formula, space group, method, remark, formation energy [eV atom⁻¹]
Ti2ZrHfPb4O12, #107, SevenNet-l3i5 (machine-learned potential), -, -2.41
Mo2SSe2Te, #11, PBE+D3(BJ), -, -0.65
SnRbCsCl6, #216, r2SCAN meta-GGA, doubtful: it includes the strain energy of another functional's geometry, -1.78
ordered Ga0.8Al0.2As, #160, PET-OMat-S (machine-learned potential), -, -0.36